At the HSE06 on r²SCAN geometries level, an O atom (bonded to 2 Ga and 2 Zn; 2.86 Å from the defect) at an O vacancy holding two H (charge +2; as one H on metal and a hydroxyl; the missing O was bonded to 1 Ga and 2 Zn; nearest metals Ga at 1.7 Å, Zn at 2.1 Å, Zn at 2.1 Å, Zn at 2.9 Å and Zn at 3.8 Å) in amorphous gallium-zinc oxide (1:1 Ga:Zn) (remark: such values missed their lab check; a learned potential made the glass) shows a ¹⁷O quadrupolar coupling constant C_Q of 3.30 MHz.
According to r2SCAN, an O atom (bonded to 3 In and 1 Zn; 2.67 Å from the defect) at interstitial H (charge +1; as a hydroxyl; nearest metals Ga at 2.3 Å, In at 2.6 Å, In at 2.8 Å, Ga at 3.1 Å and In at 3.2 Å) in amorphous In-Ga-Zn-O (In:Ga:Zn = 2:1:1) (remark: not checked against measurements; a learned potential made the glass; includes a lasting rearrangement of the glass; without the cell's charged background, about 0.2 eV higher per unit of positive charge; with the core hole its sign may differ) has a ΔE_B(O 1s, initial state) with respect to the pristine-film O average of -0.32 eV and an initial-state O 1s core-level shift (CLS) from the same atom's binding energy in the pristine structure of -0.02 eV.